DFT results

formula, space group, method, net spin moment [μ_B/atom]
BiCa2LiSe4, Pm, r²SCAN+rVV10, 0.00
InZn2AgS4, I-42m, r2SCAN meta-GGA, 0.00
RbTaB6O12, R3, r²SCAN+rVV10, 0.00
CdSb2Br2, P-3m1, r²SCAN+D4, 0.00
PbHg2Au4, R-3m, r2SCAN meta-GGA, 0.00
Co2ZrThGe4, Immm, r2SCAN meta-GGA, 0.00
Ga2GeSe2, P3m1, optB86b-vdW, 0.00
Pd2LaSiP, I4mm, optB86b-vdW, 0.00
Nb3Ti, Cmcm, r2SCAN meta-GGA, 0.00
KNa2Nb2O14P3, C2/c, r2SCAN meta-GGA, 0.00
Sc3Ni15Rh5P6, R3m, DFT (PBEsol), 0.00
PtOsScLu, F-43m, DFT (PBEsol), 0.00
Ir3Zr5N, P63/mcm, r2SCAN meta-GGA, 0.00
Ni2La2AsP, P-6m2, r2SCAN meta-GGA, 0.00
NaPd5, P6/mmm, DFT (PBEsol), 0.00
Li2TiTeO6, Pnn2, r2SCAN meta-GGA, 0.00
LiBiI4O12, Cc, r²SCAN+rVV10, 0.00
Ti16SrBa15O48, Imm2, r²SCAN+rVV10, 0.00
sodium hexafluorohafnate(IV) (Na2HfF6), P-31m, DFT (PBEsol), 0.00
AlNbSc2C, P4/mmm, r²SCAN+rVV10, 0.00
TaScS4, P2/m, optB86b-vdW, 0.00
norsethite barium magnesium carbonate, R-3m, r2SCAN meta-GGA, 0.00
CaCu2Ge2, I4/mmm, r2SCAN meta-GGA, 0.00
silver metatitanate (Ag2TiO3), C2/m, r2SCAN meta-GGA, 0.00